When the reaction Ru(EtCp)2 → C14H17Ru* + H* (by C-H scission; Ru(EtCp)2 = bis(ethylcyclopentadienyl)ruthenium) at a full inhibitor layer of butyltrihydroxysilane (bound by Si(nBu)(OH)3 → SiC4H11O3* + ½ H2; 5.1 per nm²) on bare Ru(0001) surface (cell footprint 1.57 nm²) is calculated with rev-vdW-DF2//r²SCAN+rVV10 (remark: not checked against measurements; from a constrained structure, not a true saddle), the ΔE$_{TS}$ (vs. separated reactants) is 4.71 eV, the transition-state energy relative to the adsorbed state is 5.31 eV and the E$_{TS}$(inhibited) − E$_{TS}$(uninhibited), each at its best site is 6.54 eV.